{"compound": "isolated slab with 6 metal-atom layers built from bulk ferroelectric Pca21 ZrO2 in the (001) orientation", "system": "polar axis c, with 2 × (OH⁻ added on the positive face and H⁺ added on the negative face) per 27 Å² cell, faces named by its polarization as cut", "method": "r²SCAN on r²SCAN+rVV10 geometries", "remark": "not checked against measurements; the film left that phase as it relaxed, and what it became depends on the search; rough, as the bare film leaves this phase", "total-energy change per pair of compensating surface charges, relative to the bare film, with H2O consumed (negative if favored) [eV]": -2.214}
{"compound": "isolated slab with 2 metal-atom layers built from bulk ferroelectric Pca21 Hf0.5Zr0.5O2 in the (001) orientation", "system": "P_s along c, interleaved Hf and Zr atomic layers, each surface carrying 2 H2O and the positive one donating 1 H⁺ to the negative one, counts per 26 Å² cell", "method": "r²SCAN+rVV10", "remark": "not checked against measurements; rough, as the bare film leaves this phase", "energy change per cell on H2O uptake, relative to the bare film (negative if favourable) [eV]": -5.986}
{"compound": "isolated slab with 8 metal-atom layers built from bulk ferroelectric Pca21 HfO2 in the (011) orientation", "system": "P ∥ c, 2 H2O(ads) per face and 1 H⁺ transferred (+ face → − face) per 37 Å² cell", "method": "one-shot HSE06 on r²SCAN+rVV10 orbitals and geometries", "remark": "not checked against measurements; rough, as the bare film leaves this phase", "energy change per cell on H2O uptake, relative to the bare film (negative if favourable) [eV]": -4.870}